DFT results

Task: estimate the WC result for a neutral missing O atom (VO) (next to 1 Ti) in HfGeZrTiO8 [C2] (24-atom cell, from the pure elements) (remark: doubtful: it includes the strain energy of another functional's geometry).
Answer: E_f 6.03 eV

Q: What does GGA-PBEsol give for a substitutional Ba impurity at the Na site (BaNa) in NaFeO2 (sodium ferrite) [C2/m] (1 in 8) (remark: doubtful: the moment doesn't fit the electron count, so bands are partly filled on this k-mesh)?
A: The net spin magnetization integrated over the cell is 0.538 μB and the largest local spin magnetic moment μ_spin is 3.877 μB.

Q: What does PBE0@PBE give for the (010) face of Mg2Hg2ZnTe5 [Cm] (4.5 Å film)?
A: The calculated electronic band gap is 3.38 eV.

Task: estimate the GGA-PBEsol result for the (110) face of AlFe [Pm-3m] (6.0 Å film).
Answer: near-Fermi-level density of states (DOS, window half-width ≈ 0.2 eV) 1.266 states/eV per atom, spin polarization near the Fermi level -69.81 % and largest local spin magnetic moment μ_spin 1.756 μB